DFT results

rhombohedral Ta3WO6 in R3 by HSE12 -> D(E) averaged from about 0.4 eV below to about 0.4 eV above E_F 0.342 states/eV per atom
hexagonal SrMg5 in P6/mmm by DFT (LDA) -> D(E) averaged from about 0.4 eV below to about 0.4 eV above E_F 0.542 states/eV per atom
Mo3VS6Se2 in Cm, neutral Mo vacancy (next to 2 S and 4 Se), 24-atom cell by DFT (r2SCAN) (remark: doubtful: the cell, or its vacuum, may be too small for this result) -> D(E) averaged from about 0.4 eV below to about 0.4 eV above E_F 0.395 states/eV per atom
tetragonal YRhInGa4 in P4/mmm by DFT (r2SCAN) -> D(E) averaged from about 0.4 eV below to about 0.4 eV above E_F 0.276 states/eV per atom